Simulation summary

bismuth selenide (Bi₂Se₃) (P31c), biaxially strained by +1% in the (101̄0) plane
functional: GGA-PBEsol
energy relative to the unstrained cell: 0.754 meV/atom
mean in-plane stress, positive in tension: 0.436 GPa

Ru-Cu-Al compound Ru₂CuAl₆ (C2/c), uniaxially strained by -0.5% along [010]
functional: PET-OMat-S (machine-learned potential)
energy relative to the unstrained cell: 0.099 meV/atom
uniaxial stress, positive in tension: -0.371 GPa

calcium yttrium zirconium oxide CaY₂ZrO₆ (R3), +4.5% shear deformation between [0001] and [112̄0]
functional: r²SCAN
energy relative to the unstrained cell: 5.814 meV/atom
shear stress: 2.930 GPa

Ba-Pt-Cu-Sn compound Ba₂Pt₃CuSn₄ (P4̄m2), uniaxially strained by +4.5% along [001]
functional: PET-OMAD-S (machine-learned potential)
energy relative to the unstrained cell: 7.977 meV/atom
uniaxial stress, positive in tension: 2.499 GPa

strontium lanthanum copper sulfide SrLaCuS₃ (Cmcm), uniaxially strained by +1.6% along [010], zero transverse strain
functional: r²SCAN
energy relative to the unstrained cell: 1.127 meV/atom
uniaxial stress, positive in tension: 1.095 GPa

Sr₂Ti₂Sb₂OF₂ (I4/mmm), biaxially strained by +2.25% in the (001) plane
functional: PET-OMat-S (machine-learned potential)
energy relative to the unstrained cell: 8.667 meV/atom
mean in-plane stress, positive in tension: 2.433 GPa

tetragonal YC2 (I4/mmm), +1% uniaxial strain along [110]
functional: PET-OMat-S (machine-learned potential)
energy relative to the unstrained cell: 0.752 meV/atom
uniaxial stress, positive in tension: 1.707 GPa

PtSi₂O₄ (P2₁/c), uniaxially strained by -2% along [100]
functional: rev-vdW-DF2
energy relative to the unstrained cell: 4.242 meV/atom
uniaxial stress, positive in tension: -6.183 GPa

scandium monotelluride (ScTe) (P6₃/mmc), biaxially strained by +1.5% in the (101̄0) plane
functional: MACE-MPA-0 (machine-learned potential)
energy relative to the unstrained cell: 3.367 meV/atom
mean in-plane stress, positive in tension: 1.394 GPa

LiAgAl₂Sn₂Se₈ (Imm2), uniaxially strained by +1% along [001]
functional: r2SCAN+rVV10
energy relative to the unstrained cell: 0.274 meV/atom
uniaxial stress, positive in tension: 0.387 GPa

W-Mo-Co compound W₂MoCo₃ (Pmm2), biaxially strained by +2.4% in the (010) plane
functional: GGA-PBEsol
remark: doubtful
energy relative to the unstrained cell: 10.47 meV/atom

Zr-Ti-Ir compound ZrTiIr (Imma), biaxially strained by +1% in the (001) plane
functional: PET-MAD-S 1.6 (machine-learned potential)
energy relative to the unstrained cell: 1.996 meV/atom
mean in-plane stress, positive in tension: 1.812 GPa

calcium iron silicide CaFe₂Si₂ (I4/mmm), uniaxially strained by -3% along [001], zero transverse strain
functional: LDA
remark: doubtful
energy relative to the unstrained cell: 7.132 meV/atom
uniaxial stress, positive in tension: -5.675 GPa

indium gallium arsenide In₃Ga₂As₅ (C2), biaxially strained by +2.4% in the (100) plane
functional: PET-OMat-S (machine-learned potential)
energy relative to the unstrained cell: 8.336 meV/atom
mean in-plane stress, positive in tension: 1.992 GPa

Hf-Sc-Cu-Au compound Hf₂Sc₄CuAu (Pmmm), +1.5% shear deformation between [010] and [001]
functional: PET-OMat-S (machine-learned potential)
energy relative to the unstrained cell: 0.798 meV/atom
shear stress: 0.814 GPa

C₅H₄F₂OS₂ (C2/c), biaxially strained by +0.5% in the (100) plane
functional: rVV10
energy relative to the unstrained cell: 0.068 meV/atom
mean in-plane stress, positive in tension: 0.171 GPa